First-principles data

Y + Ir system (two neutral atoms in free space), lowest-energy state found, separate α and β spatial orbitals by scalar-relativistic r²SCAN → S² expectation value at an internuclear distance of 1.4 Å 0.00, S² expectation value at an internuclear distance of 1.5 Å 0.00, S² expectation value at an internuclear distance of 1.6 Å 0.00, S² expectation value at an internuclear distance of 1.8 Å 0.00, S² expectation value at an internuclear distance of 2 Å 0.00
amorphous SiO2 film surface with an areal OH density of 4.1/nm², reaction O-H* + Ru(EtCp)(NC4H4) → O-Ru(EtCp)* + pyrrole (Ru(EtCp)(NC4H4) = (ethylcyclopentadienyl)(pyrrolyl)ruthenium) at a full inhibitor layer of bis(dimethylamino)dimethylsilane (bound by SiMe2(NMe2)2 + H* → SiC4H12N* + C2H7N; 2.1 per nm²), less one molecule per cell,, cell footprint 1.45 nm², gas pressure set to 10 Pa by transition-state theory on r²SCAN+rVV10 (remark: not checked against measurements; no saddle was found; one patch of a glass that a learned potential made; the products lie above the transition state; the reference layer relaxed to a lower form; the slab has a lower form; with estimated vibrations) → log10 of the fraction of impinging molecules that react at 250 °C -11.5
hydrogenated amorphous silicon carbide (a-SiC:H, 42 at.% H, Si40C44H60 cell), reaction Si-Si + H2 → Si-H + H-Si of one molecule with one Si-Si bond, one site selected for a low-lying transition state, d(Si–Si) = 2.4 Å, attacked Si with 3 C and 1 Si neighbors, leaving Si with 3 C and 1 Si, ∠ at the latter = 96°, 101° and 118° from this bond by r²SCAN+rVV10 (remark: barely checked against measurements; the glass is a bond-switching model; other bonds change too; probably about 0.2 eV too low, to judge by coupled cluster on molecules; the highest of 2 saddles) → E_TS (vs. free gas + empty glass) 1.97 eV, activation energy relative to the molecule's lowest-energy state next to the bond 2.08 eV
the reaction MoH* → Mo* + H* on Mo(111) by RPBE//rev-vdW-DF2 (remark: this method puts whole depositions too far uphill) → Δ_rE for separately adsorbed species 0.08 eV
non-crystalline In-Zn oxide of metal composition In:Zn = 5:1, O atom (bonded to 4 In at 2.16 to 2.32 Å) (the higher in coupling of 2 such), melt-quench model no. 2, without defects by HSE06 on r²SCAN geometries (remark: such values missed their lab check; a learned potential made the glass) → C_Q(¹⁷O) -1.66 MHz
CH2CHC(O)CHCHCHCH adsorbate on Ni(111) by r²SCAN+rVV10//rev-vdW-DF2 (remark: the same calculation in rev-vdW-DF2 missed its lab check; close to its periodic image, so may depend on the cell's size) → formation energy referenced to gas-phase CH4, H2O and H2 7.16 eV
AlSb in F-43m, Ge on Al's site, charge +1, no free-carrier scattering, 1e20 defects/cm³, 300 K, relaxation-time approximation by HSE06 (partly with r²SCAN force constants) + T-matrix and Boltzmann transport (remark: the same calculation in r2SCAN missed its lab check on dopants that give free carriers; the defect's scattering is probably a little low) → frequency below which phonons contribute 50% of κ_L 1.6 THz, phonon mean free path ℓ at which the normalised accumulated κ is 50% 250 nm
cubic iridium (Ir) in Fm-3m, free-standing (111) slab, 2.22 nm thick,, 10-layer slab at 300 K, current in the [10-1] direction by PBEsol + non-self-consistent spin-orbit coupling on rescaled r²SCAN geometries (remark: not checked against measurements) → ballistic-limit G/W (chemical potential shift Δμ = -0.2 eV) 48.4 G₀/nm, ballistic-limit G/W (chemical potential shift Δμ = -0.1 eV) 48.3 G₀/nm, ballistic-limit G/W (chemical potential shift Δμ = +0.1 eV) 47.3 G₀/nm, ballistic-limit G/W (chemical potential shift Δμ = +0.2 eV) 46.5 G₀/nm